DFT results

Within rev-vdW-DF2//r2SCAN+rVV10, an inhibitor layer of (dimethylamino)trimethylsilane (bound by SiMe3(NMe2) + H* → SiC3H9* + C2H7N) on OH-terminated wz-CoO(0001), 5.7 bridge-bonded OH per nm², a model for cobalt's native oxide (1.40 nm² cell) (remark: r2SCAN+rVV10 missed its lab check on layers' densities and losses; this layer may not form; this method nearly closes the oxide's gap) is found to have a coverage-dependent reaction energy per added molecule (0 to 0.7 molecules per nm²) of -0.76 eV, a coverage-dependent reaction energy per added molecule (0.7 to 1.4 molecules per nm²) of -0.70 eV, a coverage-dependent reaction energy per added molecule (1.4 to 2.1 molecules per nm²) of -0.90 eV, a coverage-dependent reaction energy per added molecule (2.1 to 2.8 molecules per nm²) of -1.05 eV and a coverage-dependent reaction energy per added molecule (2.8 to 3.6 molecules per nm²) of 1.23 eV. The reaction Ru(chd)(CO)3 → Ru(chd)(CO)2* + CO* (Ru(chd)(CO)3 = tricarbonyl(1,3-cyclohexadiene)ruthenium) at a full inhibitor layer of (dimethylamino)trimethylsilane (bound by SiMe3(NMe2) → SiC5H14N* + ½ H2; 1.9 per nm²), less one molecule per cell, on clean Ru(0001) surface (1.57 nm² cell) was studied in r2SCAN+rVV10 (remark: the inhibitors move aside, over an unknown barrier), where its shorter of the two reacting Ru-C distances at the TS equals 1.88 angstrom and its longer of the two reacting Ru-C distances at the TS equals 2.84 angstrom. Within rev-vdW-DF2, the band of the symmetric Si-C stretch of CH3 bonded to Si (one mode per cell) at the reacting site after the step O-H* + SiMe3(NMe2) → O-SiMe3* + HNMe2 on hydroxylated m-ZrO2(-111) with 4.5 bridging OH/nm² (1.3 nm² cell) (remark: the product may have lower forms) is found to have an average length of the stretching bonds of 1.879 angstrom. the gas-phase reaction SiEtCl3 → SiEtCl2 + Cl was studied in PBE0-D3(BJ), where its d_reactant(Si-Cl), leaving ligand equals 2.042 angstrom, its total bond order to the leaving ligand (Wiberg-Mayer analysis) equals 0.89, its relaxed force constant of the dissociating bond equals 283 N/m, its sum of Bader atomic charges over the leaving ligand in the reactant equals -0.76 e and its electronic bond dissociation energy without fragment relaxation equals 465 kJ/mol. Bis(ethylcyclopentadienyl)ruthenium adsorbed on SiC (4H polytype, (0001) surface, one OH bound to each top Si) (0.98 nm² cell) was studied in optB88-vdW//r2SCAN+rVV10 (remark: not checked against measurements; on the hexagonally stacked one of this polytype's two terraces), where its adsorption energy of the intact molecule, negative when bound equals -1.03 eV. a free-standing (100) film of 6 cation layers cut from rutile (P42/mnm) TiO2 (2×2 cell, with 8 H2O taken up on each face per 54 Å² cell) was studied in r2SCAN+rVV10 (remark: this method missed its lab check), where its surface formation energy (mean of both faces, relative to the crystal and free H2O at 0 K) equals -1.06 J m⁻² and its integral adsorption energy per H2O, starting from the uncovered film (negative for exothermic uptake) equals -0.940 eV. the gas-phase dissociation TaCl3(OtBu)⁻ → TaCl2(OtBu)⁻ + Cl was studied in ωB97M-V//ωB97X-D3(BJ) (remark: not checked against measurements; spin-contaminated), where its 0 K dissociation energy equals 5.08 eV. Within RPBE//rev-vdW-DF2, the cyclo[C(CH2CH3)CH2CH2CH2CH](a) → cyclo[C(CH2CH3)CH2CH2CHCH](a) + H(a) step on a CoSi2(111) slab with Si termination is found to have an ETS relative to the gas-phase reactant of 1.49 eV. Within CCSD(T)//PBE0-D3(BJ), the gas-phase reaction GeMe3(iPr) → GeHMe3 + propene (remark: not checked against measurements) is found to have a molar enthalpy of reaction, Δ_rH_m, at 298 K of 104.3 kJ/mol. Within HSE06 ΔSCF on r2SCAN+rVV10 geometries, a C atom (in C9H24HfN3; bonded to 3 H and N; one of 3 alike) of the adsorbed product of the step Si-H* + Hf(NEtMe)4 → Si-Hf(NEtMe)3* + HNEtMe on (111) face of silicon whose topmost atoms each carry a single hydrogen atom (coverage 0.87 per nm²) (remark: not checked against measurements; the product may have lower forms) is found to have a change in C 1s binding energy from its value for C bonded to 3 H and one N in tetrakis(ethylmethylamido)hafnium(IV) vapour of -0.12 eV. Cu adsorbed on free-standing single-layer 2H-MoS2 was studied in r2SCAN+rVV10 with spin–orbit coupling (remark: such values missed their lab check), where its E(+/0) - E_VBM equals 1.18 eV, its E_CBM - E(+/0) equals 0.55 eV and its (+1/0) transition level referenced to vacuum equals -4.95 eV. Within r2SCAN+rVV10, Hf0.5Zr0.5O2:Ge (Pca2₁, Ge on 6.25% of cation sites) ((111) film at 0% biaxial strain, one quasi-random Hf15Zr15Ge2O64 cell, single domain, axis 1 the long one and 3 along the polarization as counted from fluorite) (remark: not checked against measurements) is found to have an e33 of -1.85 C/m2, an e31 of -2.48 C/m2, an e32 of -1.90 C/m2, an e15 of -0.46 C/m2 and an e24 of 0.79 C/m2. Within scalar-relativistic CCSD(T), an isolated pair of neutral Mn atoms (lowest electronic state found, relative to the separate atoms) (remark: not checked against measurements) is found to have a V(r = 0.6 Å) of 538.5 eV, a V(r = 0.7 Å) of 286.8 eV, a V(r = 0.8 Å) of 162.3 eV, a V(r = 0.9 Å) of 94.41 eV, a V(r = 1 Å) of 54.86 eV and a V(r = 1.1 Å) of 31.60 eV. an isolated neutral P–Xe atom pair (lowest electronic state found, relative to the separate atoms) was studied in scalar-relativistic CCSD(T) (remark: not checked against measurements), where its V(r = 1.1 Å) equals 111.0 eV, its V(r = 1.2 Å) equals 77.99 eV, its V(r = 1.3 Å) equals 54.39 eV, its V(r = 1.4 Å) equals 37.60 eV, its V(r = 1.5 Å) equals 25.85 eV and its V(r = 1.6 Å) equals 17.75 eV. Ni(CO)(ads) → Ni(ads) + CO(ads) on Ni(111) was studied in RPBE//rev-vdW-DF2 (remark: the saddle has no imaginary mode on a rigid slab), where its forward activation barrier from the adsorbed reactant equals 0.01 eV. The reaction AsH3(g) + Cl* → AsH2* + HCl(g) (exchange with a surface group; the molecule's H atom bonds to the surface group's Cl atom, and the rest of the molecule stays on the surface) at a surface In atom on otherwise pristine InP(001)-2×4 in the mixed-dimer model (a neighbouring P bears H, 2.77 nm² cell) was studied in ωB97M-V//r2SCAN+rVV10 (remark: not checked against measurements; the barrier may be largely the molecule's release from another site), where its Ea (relative to the adsorbed state) equals 0.97 eV, its apparent activation energy (TS relative to the separated reactants) equals 0.45 eV, its Eb,rev referenced to the adsorbed products equals 0.09 eV and its max(Ej − Ei) over all states i and later states j of the reaction path, including the desorbed state equals 1.15 eV. Within PBE0-D3(BJ)//ωB97X-D3(BJ), the gas-phase dissociative ionization e⁻ + GaMe(O2CH) → GaMe⁺ + O2CH + 2 e⁻ (remark: not checked against measurements) is found to have a thermodynamic threshold (T = 0 K) of 10.81 eV. A Si atom (bonded to 4 O at 1.60 to 1.64 Å; 4.5 Å from the defect's centre; 1.8 Å into the amorphous SiO2 from the SiO2/HfO2 interface nearest the channel's upper face) at interstitial H (charge +1; 1.3 Å into the amorphous SiO2 from the Si/SiO2 interface at the channel's upper face) in a stack of Si(001)/SiO2/HfO2 stack was studied in r2SCAN ΔSCF on HSE06 geometries (remark: atoms' shifts narrowly missed their lab check; one small model of the interface; the frozen core made Si's shifts 12% too large in test molecules), where its Si 2p BE shift vs. the same atom without the defect equals 0.01 eV. Within HSE, the tetragonal P42/nmc phase of Hf0.5Zr0.5O2 with La (3.12% of cation sites) and Gd (3.12% of cation sites), charge-balanced by vacancies on 1.56% of the O sublattice (stress-free, one quasi-random Hf15Zr15LaGdO63 cell) (remark: not checked against measurements; the tetragonal cell is distorted, and is tetragonal only on average) is found to have a shortest edge length of the pseudo-cubic unit cell of 5.111 angstrom, a median of the three pseudocubic lattice parameters of 5.114 angstrom and a maximum pseudocubic lattice parameter of 5.203 angstrom. Within a collision-limit estimate on CCSD(T)//PBE0-D3(BJ), the gas-phase reaction InCl2(NEt2) → InCl(NEt2) + Cl (remark: not checked against measurements) is found to have a log₁₀ of the upper-bound high-pressure-limit rate coefficient in s⁻¹ at 200 °C of -21.8, a log₁₀ of the upper-bound high-pressure-limit rate coefficient in s⁻¹ at 300 °C of -15.0 and a log₁₀ of the upper-bound high-pressure-limit rate coefficient in s⁻¹ at 400 °C of -10.2. O on N's site next to a vacancy of Si in Si2N2O (Cmc21) (charge 0, spin 1/2, about C1 symmetry, nucleus: Si with 2 O at 1.66 to 1.78 Å and 3 N at 1.81 to 1.94 Å, part of the defect, 1.93 Å from the atom with the most spin) was studied in PBEsol on HSE06 geometries (remark: the isotropic part lacks core polarization), where its isotropic part of the ²⁹Si hyperfine tensor equals 8.23 MHz and its ²⁹Si dipolar hyperfine coupling T (A∥ = a_iso + 2T) equals -0.99 MHz. Within HSE06 on r2SCAN geometries, an In atom (bonded to 5 O; 3.19 Å from the defect) at interstitial H (charge +1; as a hydroxyl; nearest metals Ga at 2.4 Å, Ga at 2.5 Å, In at 2.5 Å, In at 2.6 Å and Ga at 3.1 Å) in a-In-Ga-O (cation ratio In:Ga = 1:1) (remark: such values missed their lab check, which had only other elements; a learned potential made the glass) is found to have a ¹¹⁵In C_Q of -420 MHz. Within GGA-PBEsol, interstitial C at the Σ5 (310)[001] symmetric tilt grain boundary in CsCl-type RuAl (1.18 solute atoms per nm²) (remark: not checked against measurements) is found to have a segregation energy from the same sort of site in bulk RuAl (negative if bound) at the most stable site of -0.85 eV. The reaction Hf* + PEt3(g) → Hf(PEt3)* at a top Hf atom (originally bonded to 4 O and 3 Cl) on chlorinated (-111) facet of m-HfO2 carrying 9.2 Cl per square nanometre (1.31 nm² cell) was studied in rev-vdW-DF2//r2SCAN+rVV10 (remark: not checked against measurements; a state may be metastable; includes the strain of a crowded layer; may include a rearrangement of the surface), where its ΔE of ligand uptake equals -1.71 eV. single Sb atom on freestanding graphene with a V3 defect was studied in r2SCAN+rVV10 (remark: this method missed its lab check), where its maximum binding energy over all sites, relative to the free atom (positive = bound) equals 5.12 eV, its saddle-point energy for permeation relative to the free atom equals -3.45 eV, its energy of the Sb atom at its global minimum site, bulk Sb as reference equals -2.33 eV, its transition-state energy for passing through the sheet, relative to bulk Sb equals -0.66 eV, its energy of the lowest-energy site referenced to the adatom on the pristine sheet equals -4.96 eV and its energy of the penetration transition state referenced to the adatom on the pristine sheet equals -3.28 eV. Within PBEsol + Boltzmann transport, LiAg2Al (Fm-3m) (remark: the same calculation in r2SCAN missed its lab check) is found to have an EMFP at 295 K (ρλ product / phonon-limited resistivity) of 18.8 nm and an electronic mean free path at 295 K, weighted by contribution to the current of 19.7 nm. Within PBE0-D3(BJ), gaseous Zn(CH2Ph)Cl is found to have a d_Zn-C (central atom-ligand bond) of 1.930 angstrom, a d_Zn-Cl (central atom-ligand bond) of 2.090 angstrom, an IAO partial charge of the central Zn atom of 1.23 e and a q_Bader(Zn), central atom of 0.93 e. Within DD-PBE0 on HSE06 geometries, a Mg substitutional on Zn complexed with a Zn vacancy in wurtzite ZnO (charge -1, spin 1/2, about Cs symmetry, nucleus: Zn with 4 O at 1.96 to 1.99 Å, 4.81 Å from the atom with the most spin, mean of 2 alike) is found to have a N↑ − N↓ in the atom's Voronoi cell of 0.001 electrons. The reaction Si-O + HF → Si-F + H-O of one molecule with one Si-O bond in compacted SiO2 glass (mean over 3 typical bonds) was studied in rev-vdW-DF2 on r2SCAN+rVV10 geometries (remark: barely checked against measurements; the glass is a bond-switching model; probably about 0.2 eV too low, to judge by coupled cluster on molecules; at some sites the attacked bond doesn't fully break), where its TS energy (relative to the isolated molecule and bare glass) equals 1.12 eV and its E_act with respect to the molecule's most favorable state next to the bond equals 0.91 eV. An O atom (bonded to 1 In, 1 Ga and 1 Zn at 1.82 to 2.10 Å) in InGaZnO4 quenched into the amorphous state at 270 K ps⁻¹ (defect-free, quenched sample 5) was studied in HSE06 on r2SCAN geometries (remark: such values missed their lab check; a learned potential made the glass), where its C_Q(¹⁷O) equals 5.60 MHz. Within HSE, the Ar interstitial in bixbyite In2O3 (remark: this charge state isn't settled) is found to have an Ar–O nearest-neighbour bond length for charge +3 of 2.44 angstrom, an Ar–O nearest-neighbour bond length for charge +1 of 2.48 angstrom and an Ar–O nearest-neighbour bond length for charge 0 of 2.51 angstrom. Within GGA-PBEsol, wurtzite AlN doped with 16.7% Sc on the cation sites ((0001) film at +3% biaxial strain, one quasi-random Al40Sc8N48 cell, uniform polarization reversal through the layered hexagonal structure) is found to have a ½ΔP on switching, c-axis component of 103.1 μC/cm2.